First-principles data

formula	case	method	remark	mean ICOHP of the intact back bonds to Si, Ti before the modification (surface Si bonded to 1 N of the added atoms) [eV]	mean ICOHP of the intact back bonds to Si, Ti after the modification (surface Si bonded to 1 N of the added atoms) [eV]
rearranged bare-surface C54-TiSi2(001) with 3.8 N atoms per nm² adsorbed	1.57 nm² cell	r²SCAN+rVV10	a rebuilt layer, which a real surface needn't reach; from a provisional projection	-2.76	-2.46